Calculated properties

Compound & System & Theory & Remark & Shortest Mo–N bond length [Å] & Length of the longest molybdenum–nitrogen bond [Å] & Bond length between adsorbate Mo and surface Ru [Å] & Vertical distance above the highest heavy atom of the adsorbate-free surface [Å] \\
\hline
clean Ru(0001) & Mo atom (bonded to 4 N, and to Ru of the surface) of intact adsorbed Mo(NtBu)2(NMe2)2, coverage 0.63 per nm² & r²SCAN+rVV10 & partly dissociated, with a bond stretched by over 18% & 1.91 & 2.43 & 2.32 & 2.1 \\